Crystal	Space group	Case	Method	Remark	Result
CsTiO₆I	P312, No. 149	(112̄0) facet, 10.4 Å thick film	PBEsol	-	E_surf 0.55 J/m²
In3N2As	P3m1	Sn substituting for As (site 2 of 2), 1 in 6	LDA	-	calculated energy of the lowest unoccupied state relative to the highest occupied state 0.000 eV
Rh₅Pt	P4/mmm, No. 123	(1 1 0) facet, 3.8 Å thick film	r²SCAN	-	electronic DOS in a window of about ±0.2 eV centered on the Fermi energy 2.112 states/eV per atom
Ba₃Au	-	(112̄0) thin film, roughly 14 angstroms thick	PBEsol	-	vacuum work function 2.48 eV
TaW	Fd-3m	(311) surface, 3.9 Å film	PBEsol	-	electronic DOS in a window of about ±0.2 eV centered on the Fermi energy 1.203 states/eV per atom
Ge₉Si₅	Cm, No. 8	Sb on the Ge site (site 2 of 9), 1/27 substitution	r²SCAN	-	lattice parameter a 6.887 Å; unit cell dimension b 3.967 Å; c 22.72 Å; average bond length at the dopant site (4 nearest neighbors) 2.622 Å; relative change in mean atomic volume 1.526 %
InSn₂	I4/mmm, No. 139	(0 0 1) facet, 7.4 Å thick film	r²SCAN+rVV10+SOC	-	calculated band-gap energy 0.00 eV
CoPtNi₂	P4mm, No. 99	(1 1 0) facet, 3.7 Å thick film	r²SCAN	doubtful: it includes the strain energy of another functional's geometry	E_surf 2.24 J/m²
HfTiMnRh	P4mm	-	PBEsol	-	C13 131.2 GPa; C33 348.6 GPa; C44 63.23 GPa; ν_VRH 0.322; polycrystalline longitudinal sound velocity 5.305 km/s; v_t (polycrystal) 2.716 km/s
Re₂SSeTe₂	P1̄, No. 2	two-dimensional structure, 3L	r²SCAN+D3(BJ)	doubtful	hole eff. mass (directional harmonic avg.) 1.591 m₀
L12 CrPt₃	-	Ta on the Pt site, 1/24 substitution	PBEsol	-	lattice parameter a 3.870 Å; average bond length at the dopant site (12 nearest neighbors) 2.727 Å; relative change in mean atomic volume 0.621 %
Y₃Ir₂Pd	C2/m, No. 12	Pt on the Pd site, 1/4 substitution	PBEsol	-	electronic DOS in a window of about ±0.4 eV centered on the Fermi energy 0.449 states/eV per atom
Ba₂LaTaO₆	R3̄, No. 148	Sr on the Ta site, 1/4 substitution	r²SCAN	-	energy of substitution 9.80 eV
LiMgCl₂Br	P2₁/m, No. 11	-	AM05	-	average volume per atom 23.0 Å³/atom
Nb7Ir6	R-3m	-	PBEsol	-	min. optical phonon freq. at Γ (imag. as negative) 12.82 cm⁻¹
Ge₂Bi₂Se₅	P3̄m1, No. 164	two-dimensional structure, 1-layer	rSCAN	doubtful: it includes the strain energy of another functional's geometry	E_form -0.29 eV atom⁻¹
MgCdZn₂Se₄	Pmm2, No. 25	neutral Se vacancy (next to 2 Cd and 2 Zn), 32-atom supercell, referenced to the pure elements	LDA	doubtful: it includes the strain energy of another functional's geometry	formation energy 3.18 eV
Cs₂Ca₂PSb	P4mm, No. 99	-	PET-OMat-S (machine-learned potential)	-	average volume per atom 39.8 Å³/atom
MgLa2	P4/mmm	(110) surface, 10.6 Å film	SG4	-	electronic DOS in a window of about ±0.2 eV centered on the Fermi energy 1.413 states/eV per atom
Ta₂Mo₅	R3̄m, No. 166	(101̄1) facet, 11.4 Å thick film	HSE12s	-	electronic DOS in a window of about ±0.2 eV centered on the Fermi energy 0.618 states/eV per atom
RbO₂F₂	C2/m, No. 12	-	LDA	doubtful: it includes the strain energy of another functional's geometry	E_form -1.20 eV atom⁻¹
HgGeS	P3m1, No. 156	(112̄0) facet, 10.7 Å thick film	r²SCAN	-	EA 4.16 eV
AuInSn	F4̄3m, No. 216	-	HISS	doubtful	electronic DOS in a window of about ±0.4 eV centered on the Fermi energy 0.249 states/eV per atom
Ba₃Sr₅Mg	Imm2, No. 44	-	rev-vdW-DF2	-	electronic DOS in a window of about ±0.4 eV centered on the Fermi energy 1.323 states/eV per atom
Y₂RhNiAl	-	(100) thin film, ~8 Å thick, indexed on the ordered crystal's axes, outermost Al replaced by In	PBEsol	-	vacuum work function 3.71 eV
LaYP2	R-3m	Se substituting for P, 7.14% Se	r²SCAN	-	lattice parameter a 4.157 Å; c 20.37 Å; average bond length at the dopant site (6 nearest neighbors) 3.017 Å; relative change in mean atomic volume 0.098 %
NpAs	Fm3̄m, No. 225	(0 0 1) facet, 5.7 Å thick film	r²SCAN	-	E_surf 0.60 J/m²
CoPt₅	P6̄2m, No. 189	-	MEAM (force field)	without LO-TO splitting	highest-frequency Γ mode without LO–TO splitting 192 cm⁻¹
Pt₅ZnAl₂	Cmmm, No. 65	-	r²SCAN	-	lattice parameter a 7.352 Å; unit cell dimension b 7.986 Å; c 3.952 Å; mass per unit volume 15.67 g cm⁻³; average distance from each atom to its closest neighbor 2.635 Å; average bond length from Zn to its 12 closest atoms 2.742 Å
D022 TaPd3	I4/mmm	Mo substituting for Pd (site 1 of 2), 1 in 27	OFR2	-	electronic DOS in a window of about ±0.4 eV centered on the Fermi energy 0.480 states/eV per atom
WHfTe4	Cm	-	rVV10	-	bulk modulus K 40 GPa
RuTlOCl₄	C2/m, No. 12	two-dimensional structure, 1-layer	r²SCAN+rVV10	-	E_form -0.90 eV atom⁻¹